compound & space group & case & functional & remark & result \\
\hline
BaBr$_2$F$_2$Mg & Cm & - & DFT-r2SCAN & doubtful & directional harmonic mean hole mass ⟨1/m$_h$*⟩⁻¹ 1.226 m_e \\
KMgSb & P4/nmm & - & PW91 & doubtful & directional harmonic mean hole mass ⟨1/m$_h$*⟩⁻¹ 0.525 m_e \\
C$_5$Si$_4$Sn & R3m & +4.5% shear strain between [1-100] and [0001] & LAK & - & directional harmonic mean hole mass ⟨1/m$_h$*⟩⁻¹ 0.630 m_e \\
Br$_6$Cs$_5$Rb & P2/m & on the lattice of Cs5RbI6 & DFT-PBE & doubtful & directional harmonic mean hole mass ⟨1/m$_h$*⟩⁻¹ 1.954 m_e \\
MoSSe & P$\bar{6}$m2 & -1.5% uniaxial strain along [11-20], other dimensions held & r2SCAN+rVV10 & - & directional harmonic mean hole mass ⟨1/m$_h$*⟩⁻¹ 0.782 m_e \\
Pb$_4$Sn$_3$Te$_7$ & C2/m & - & DFT-PBE & - & directional harmonic mean hole mass ⟨1/m$_h$*⟩⁻¹ 0.088 m_e \\
alpha-BiFeO$_3$ & - & +1.5% biaxial strain in the (0001) plane & DFT-PBE & doubtful: the k-points may have missed a band edge, or a crossing of bands & directional harmonic mean hole mass ⟨1/m$_h$*⟩⁻¹ 3.772 m_e \\
WMo3Se8 & Imm2 & -0.8% biaxial strain in the (010) plane & PBE+D3(BJ) & - & directional harmonic mean hole mass ⟨1/m$_h$*⟩⁻¹ 0.973 m_e; total energy per atom referenced to zero strain 1.907 meV per atom; average in-plane stress (σ$_{xx}$ + σ$_{yy}$)/2 (tensile > 0) -1.842 GPa \\
Cd$_3$Te$_4$Zn & Pm & - & DFT-PBEsol & - & directional harmonic mean hole mass ⟨1/m$_h$*⟩⁻¹ 0.175 m_e \\
C$_2$Na$_2$Pd & P$\bar{3}$m1 & +2.4% biaxial strain in the (0001) plane & WC & doubtful & directional harmonic mean hole mass ⟨1/m$_h$*⟩⁻¹ 0.743 m_e \\
MgSe$_4$SnZn & Ama2 & - & DFT-PBEsol & - & directional harmonic mean hole mass ⟨1/m$_h$*⟩⁻¹ 0.371 m_e; relative energy vs. I$\bar{4}$ ordering 4.549 meV per atom \\
AsBaCdF & P4/nmm & +2% uniaxial strain along [001] & rev-vdW-DF2 & - & directional harmonic mean hole mass ⟨1/m$_h$*⟩⁻¹ 0.351 m_e; total energy per atom referenced to zero strain 1.208 meV per atom; uniaxial stress (+ tensile, − compressive) 0.807 GPa \\
Ga$_4$S$_3$Se & - & nanosheet, +1.6% uniaxial strain in its plane, at right angles to a shortest lattice vector & DFT-r2SCAN & doubtful & directional harmonic mean hole mass ⟨1/m$_h$*⟩⁻¹ 2.457 m_e \\
AlInO$_3$ & R32 & +0.5% biaxial strain in the (0001) plane & DFT-r2SCAN & doubtful & directional harmonic mean hole mass ⟨1/m$_h$*⟩⁻¹ 1.742 m_e \\
PbCdSe2 & P3m1 & - & DFT (LDA) & doubtful & directional harmonic mean hole mass ⟨1/m$_h$*⟩⁻¹ 0.489 m_e \\
Al$_2$F$_9$Ga & P$\bar{3}$m1 & - & DFT-PBE & doubtful & directional harmonic mean hole mass ⟨1/m$_h$*⟩⁻¹ 2.381 m_e \\
InGaZnO4 & R3m & -3% uniaxial strain along [0001] & DFT-PBE & doubtful & directional harmonic mean hole mass ⟨1/m$_h$*⟩⁻¹ 1.803 m_e \\
Al$_8$S$_2$Se$_3$Te$_3$ & P3m1 & - & DFT (LDA) & - & directional harmonic mean hole mass ⟨1/m$_h$*⟩⁻¹ 0.318 m_e \\
Zr2S3Se & - & sheet & r2SCAN+rVV10 & - & directional harmonic mean hole mass ⟨1/m$_h$*⟩⁻¹ 0.251 m_e \\
CdHgI4 & P-4m2 & - & PBEsol+D3(BJ) & - & directional harmonic mean hole mass ⟨1/m$_h$*⟩⁻¹ 0.435 m_e \\
Al2InGa3N6 & P31m & - & DFT-PBE & - & directional harmonic mean hole mass ⟨1/m$_h$*⟩⁻¹ 0.500 m_e \\
Mg$_2$S$_3$SeZn$_2$ & P3m1 & - & DFT (LDA) & - & directional harmonic mean hole mass ⟨1/m$_h$*⟩⁻¹ 0.416 m_e \\
GeSe & - & sheet, on the lattice of GeTe & DFT-PBE & - & directional harmonic mean hole mass ⟨1/m$_h$*⟩⁻¹ 0.311 m_e \\
SnGeO2 & Pmn21 & - & DFT (LDA) & - & directional harmonic mean hole mass ⟨1/m$_h$*⟩⁻¹ 0.617 m_e \\
Cd4SSe2Te & Cm & - & AM05 & - & directional harmonic mean hole mass ⟨1/m$_h$*⟩⁻¹ 0.171 m_e \\
Cl$_6$TeTl$_2$ & Fm$\bar{3}$m & -1% uniaxial strain along [001] & DFT (LDA) & doubtful & directional harmonic mean hole mass ⟨1/m$_h$*⟩⁻¹ 3.164 m_e \\
GeO$_6$Si$_2$ & C2 & +1.6% biaxial strain in the (001) plane & DFT-r2SCAN & doubtful & directional harmonic mean hole mass ⟨1/m$_h$*⟩⁻¹ 3.218 m_e \\
Cd2SnGeO6 & R3 & +1.6% biaxial strain in the (0001) plane & DFT-PBE & doubtful & directional harmonic mean hole mass ⟨1/m$_h$*⟩⁻¹ 3.070 m_e; total energy per atom referenced to zero strain 5.802 meV per atom \\
C$_7$Ge & P$\bar{4}$3m & -1% biaxial strain in the (001) plane & GFN1-xTB (tight binding) & - & directional harmonic mean hole mass ⟨1/m$_h$*⟩⁻¹ 0.460 m_e; total energy per atom referenced to zero strain 3.504 meV per atom; average in-plane stress (σ$_{xx}$ + σ$_{yy}$)/2 (tensile > 0) -7.959 GPa \\
In2GaAlO6 & Cm & - & DFT (LDA) & - & directional harmonic mean hole mass ⟨1/m$_h$*⟩⁻¹ 3.354 m_e \\
Ca$_3$F$_8$Zn & Cmmm & - & DFT-PBEsol & doubtful & directional harmonic mean hole mass ⟨1/m$_h$*⟩⁻¹ 3.863 m_e \\
Ag$_2$NbO$_6$Ta & R3 & - & DFT-PBEsol & - & directional harmonic mean hole mass ⟨1/m$_h$*⟩⁻¹ 1.715 m_e \\